DFT results

When P4̄m2 InGaAs₂(100) [zincblende (110)] grown on I4̄3d Sc₄C₃(110) is calculated with r2SCAN+rVV10, the smallest cross-interface atomic separation is 1.97 Å.

We ran r2SCAN+rVV10 on Fd3̄m LaPt₂(111) grown on Pmn2₁ Te₂SO₇(110) and found that its smallest cross-interface atomic separation is 2.08 Å and its interfacial dipole is -1.87 eV.

We ran r2SCAN+rVV10 on P4/mmm MnGa(101) grown on R3m MoS₂(0001) and found that its smallest cross-interface atomic separation is 2.68 Å and its interfacial dipole is -0.33 eV.

When I4₁/amd Sn(101) grown on Fd3̄m Si(111) is calculated with r2SCAN+rVV10, the smallest cross-interface atomic separation is 2.62 Å.